DFT results

SrHfGe₂O₇ in C2 by r²SCAN (remark: signs depend on the cell's orientation) => Pockels coefficient (r63) 0.36 pm/V, Pockels coefficient (r12) -0.32 pm/V